DFT results

Calculations on AlB2-type PuB2 [P6/mmm] (+3% uniaxial strain along [0001]) with LDA (VWN) (remark: not the ground state) yield a net moment of 1.27 μB/atom.

With rVV10, we obtain for NpSi2 [No. 15] (+3% (010) biaxial strain) a net moment of 0.00 μB/atom.

Calculations on Fe14CoNi [I4/mmm] (+2% biaxial strain in the (001) plane) with WC yield a net moment of 2.20 μB/atom.

Calculations on ErCsS2 [No. 194] with DFT (PBEsol) (remark: not the ground state) yield a net moment of 0.75 μB/atom.

With TPSSh, we obtain for MnPb4Se2Te3 [No. 107] (remark: not the ground state) a net moment of 0.50 μB/atom.

Calculations on MnCo2Pt8 [C2/m] with DFT (PBEsol) yield a net moment of 0.85 μB/atom.

With DFT (PBEsol), we obtain for Ta3Hf2Cr3C8 [No. 10] (+4.5% [001] uniaxial strain, lateral dimensions fixed) (remark: doubtful) a net moment of 0.30 μB/atom.

Calculations on PdFe3 [No. 59] with PBEsol+SOC yield a net moment of 2.14 μB/atom.

With DFT (PBEsol), we obtain for Pt5Pd4Co4 [No. 87] a net moment of 0.83 μB/atom.

Calculations on FePt2Ga [I4/mmm] (+2% uniaxial strain along [001]) with optB88-vdW yield a net moment of 0.83 μB/atom.

With MS-PBEl, we obtain for LiFe3C [Pm-3m] a net moment of 1.04 μB/atom.

With PBEsol+SOC, we obtain for MoMnIrGe [F-43m] (remark: doubtful) a net moment of 0.53 μB/atom.